Calculated properties

| Crystal | Symmetry | Functional | Result | observed |
|---|---|---|---|---|
| VTe2 | C2/m | r2SCAN+rVV10 | dω_max/dP 5.8 cm-1/GPa; Grueneisen coefficient of the highest-lying vibrational mode 0.73; minimum phonon Gruneisen parameter with a low-frequency cutoff of 50 cm-1 0.4; bulk modulus B 35 GPa | - |
| CaAu5 | F-43m | r²SCAN | dω_max/dP 4.5 cm-1/GPa; Grueneisen coefficient of the highest-lying vibrational mode 2.35; minimum phonon Gruneisen parameter with a low-frequency cutoff of 50 cm-1 2.35; bulk modulus B 114 GPa | - |
| RuGa2 | Fddd | r²SCAN | dω_max/dP 2.6 cm-1/GPa; Grueneisen coefficient of the highest-lying vibrational mode 1.56; minimum phonon Gruneisen parameter with a low-frequency cutoff of 50 cm-1 1.22; bulk modulus B 176 GPa | - |
| Al1 F5 Tl2 | Cmcm | r²SCAN | dω_max/dP 6.4 cm-1/GPa; Grueneisen coefficient of the highest-lying vibrational mode 0.31; bulk modulus B 29 GPa | - |
| Mn1 S2 Sc2 Se2 | Cm | r²SCAN | dω_max/dP 5.6 cm-1/GPa; Grueneisen coefficient of the highest-lying vibrational mode 1.03; minimum phonon Gruneisen parameter with a low-frequency cutoff of 50 cm-1 0.6; bulk modulus B 61 GPa | - |
| Ca1 Co2 F8 Zn1 | Cmmm | r2SCAN+U | dω_max/dP 8.1 cm-1/GPa; Grueneisen coefficient of the highest-lying vibrational mode 1.63; minimum phonon Gruneisen parameter with a low-frequency cutoff of 50 cm-1 -7.7; bulk modulus B 101 GPa | - |
| Ga6 Mn1 Sm2 | Fm-3m | r²SCAN | dω_max/dP 5.8 cm-1/GPa; Grueneisen coefficient of the highest-lying vibrational mode 1.85; minimum phonon Gruneisen parameter with a low-frequency cutoff of 50 cm-1 1.4; bulk modulus B 80 GPa | - |
| Al8 Fe4 Sc1 | I4/mmm | r²SCAN | dω_max/dP 5.3 cm-1/GPa; Grueneisen coefficient of the highest-lying vibrational mode 1.56; minimum phonon Gruneisen parameter with a low-frequency cutoff of 50 cm-1 0.89; bulk modulus B 121 GPa | - |
| C3 In2 N6 | R-3c | r²SCAN | dω_max/dP 10.8 cm-1/GPa; Grueneisen coefficient of the highest-lying vibrational mode 0.33; minimum phonon Gruneisen parameter with a low-frequency cutoff of 50 cm-1 -4.1; bulk modulus B 68 GPa | - |
| Ba3 Mg1 O6 Pt1 | R-3c | r²SCAN | dω_max/dP 5.0 cm-1/GPa; Grueneisen coefficient of the highest-lying vibrational mode 0.92; minimum phonon Gruneisen parameter with a low-frequency cutoff of 50 cm-1 0.8; bulk modulus B 109 GPa | - |
| Au2 Sr1 | Imma | r²SCAN | dω_max/dP 4.4 cm-1/GPa; Grueneisen coefficient of the highest-lying vibrational mode 1.70; minimum phonon Gruneisen parameter with a low-frequency cutoff of 50 cm-1 1.0; bulk modulus B 53 GPa | - |
| MoSi2-type FeAl2 | I4/mmm | r²SCAN | dω_max/dP 4.8 cm-1/GPa; Grueneisen coefficient of the highest-lying vibrational mode 1.27; minimum phonon Gruneisen parameter with a low-frequency cutoff of 50 cm-1 1.27; bulk modulus B 125 GPa | - |
| Ba1 O10 Sc2 Si3 | P21/m | r²SCAN | dω_max/dP 3.5 cm-1/GPa; Grueneisen coefficient of the highest-lying vibrational mode 0.37; minimum phonon Gruneisen parameter with a low-frequency cutoff of 50 cm-1 -1.4; bulk modulus B 115 GPa | - |
| O3 Sn2 Sr1 | Pcca | r2SCAN+rVV10 | dω_max/dP 7.4 cm-1/GPa; Grueneisen coefficient of the highest-lying vibrational mode 0.20; minimum phonon Gruneisen parameter with a low-frequency cutoff of 50 cm-1 -0.5; bulk modulus B 15 GPa | - |
| Hf1 Sn1 | P213 | r²SCAN | dω_max/dP 2.8 cm-1/GPa; Grueneisen coefficient of the highest-lying vibrational mode 1.61; minimum phonon Gruneisen parameter with a low-frequency cutoff of 50 cm-1 0.7; bulk modulus B 109 GPa | - |
| Ca1 N2 Ti1 | Pmmn | r²SCAN | dω_max/dP 5.0 cm-1/GPa; Grueneisen coefficient of the highest-lying vibrational mode 0.71; minimum phonon Gruneisen parameter with a low-frequency cutoff of 50 cm-1 -2.93; bulk modulus B 121 GPa | - |
| ZrTi3N | Pm-3m | r²SCAN | dω_max/dP 7.4 cm-1/GPa; Grueneisen coefficient of the highest-lying vibrational mode 2.20; minimum phonon Gruneisen parameter with a low-frequency cutoff of 50 cm-1 0.8; bulk modulus B 152 GPa | - |
| Ag(AsF6)2 | P-1 | r2SCAN+rVV10 | dω_max/dP 4.0 cm-1/GPa; Grueneisen coefficient of the highest-lying vibrational mode 0.12; minimum phonon Gruneisen parameter with a low-frequency cutoff of 50 cm-1 0.05; bulk modulus B 23 GPa | - |
| tetradymite (Bi2Te2S) | R-3m | r2SCAN+rVV10 | dω_max/dP -0.2 cm-1/GPa; Grueneisen coefficient of the highest-lying vibrational mode -0.03; minimum phonon Gruneisen parameter with a low-frequency cutoff of 50 cm-1 -0.03; bulk modulus B 28 GPa | - |
| Ti4C3N | R-3m | r²SCAN | dω_max/dP 3.1 cm-1/GPa; Grueneisen coefficient of the highest-lying vibrational mode 1.12; minimum phonon Gruneisen parameter with a low-frequency cutoff of 50 cm-1 1.12; bulk modulus B 271 GPa | - |
| Cu2 O2 S2 Sr2 Zn1 | I4/mmm | r²SCAN | dω_max/dP 8.9 cm-1/GPa; Grueneisen coefficient of the highest-lying vibrational mode 1.36; minimum phonon Gruneisen parameter with a low-frequency cutoff of 50 cm-1 0.77; bulk modulus B 84 GPa | - |
| Fe1 Ni3 Se4 | P-43m | r²SCAN | dω_max/dP 2.9 cm-1/GPa; Grueneisen coefficient of the highest-lying vibrational mode 0.45; minimum phonon Gruneisen parameter with a low-frequency cutoff of 50 cm-1 -0.19; bulk modulus B 45 GPa | - |
| Ba4 Sb4 Ti1 | P42/nmc | r2SCAN+rVV10 | dω_max/dP 6.3 cm-1/GPa; Grueneisen coefficient of the highest-lying vibrational mode 0.82; minimum phonon Gruneisen parameter with a low-frequency cutoff of 50 cm-1 -0.4; bulk modulus B 34 GPa | - |
| Al2SiO5 | Pnnm | r²SCAN | dω_max/dP 5.3 cm-1/GPa; Grueneisen coefficient of the highest-lying vibrational mode 0.74; minimum phonon Gruneisen parameter with a low-frequency cutoff of 50 cm-1 -9.2; bulk modulus B 156 GPa | bulk modulus 165.9 GPa (andalusite, single crystal, Voigt average of single-crystal stiffnesses, Brillouin scattering) |
| Sc1 Zn2 | P63/mmc | r²SCAN | dω_max/dP 5.2 cm-1/GPa; Grueneisen coefficient of the highest-lying vibrational mode 1.87; minimum phonon Gruneisen parameter with a low-frequency cutoff of 50 cm-1 1.31; bulk modulus B 92 GPa | - |
| WMoSe4 | P-3m1 | r2SCAN+rVV10 | dω_max/dP 2.1 cm-1/GPa; Grueneisen coefficient of the highest-lying vibrational mode 0.23; minimum phonon Gruneisen parameter with a low-frequency cutoff of 50 cm-1 0.2; bulk modulus B 39 GPa | - |
| Ga2 Mg1 Sc2 | P4/mbm | r²SCAN | dω_max/dP 5.4 cm-1/GPa; Grueneisen coefficient of the highest-lying vibrational mode 1.55; minimum phonon Gruneisen parameter with a low-frequency cutoff of 50 cm-1 0.4; bulk modulus B 75 GPa | - |
| Y3Si4 | Cmcm | r²SCAN | dω_max/dP 6.5 cm-1/GPa; Grueneisen coefficient of the highest-lying vibrational mode 1.40; minimum phonon Gruneisen parameter with a low-frequency cutoff of 50 cm-1 -0.1; bulk modulus B 79 GPa | - |
| Fe1 Ni5 | Cmmm | r²SCAN | dω_max/dP 3.1 cm-1/GPa; Grueneisen coefficient of the highest-lying vibrational mode 2.30; minimum phonon Gruneisen parameter with a low-frequency cutoff of 50 cm-1 1.72; bulk modulus B 214 GPa | - |
| As4 In2 Sn1 Zn1 | I-42m | r2SCAN+rVV10 | dω_max/dP 5.4 cm-1/GPa; Grueneisen coefficient of the highest-lying vibrational mode 1.42; minimum phonon Gruneisen parameter with a low-frequency cutoff of 50 cm-1 -2.0; bulk modulus B 62 GPa | - |
| Heusler Co2TiAl | - | r²SCAN | dω_max/dP 3.2 cm-1/GPa; Grueneisen coefficient of the highest-lying vibrational mode 1.56; minimum phonon Gruneisen parameter with a low-frequency cutoff of 50 cm-1 1.52; bulk modulus B 173 GPa | - |
| ScInS3 | Cmc21 | r2SCAN+rVV10 | dω_max/dP 6.2 cm-1/GPa; Grueneisen coefficient of the highest-lying vibrational mode 0.59; minimum phonon Gruneisen parameter with a low-frequency cutoff of 50 cm-1 -0.2; bulk modulus B 35 GPa | - |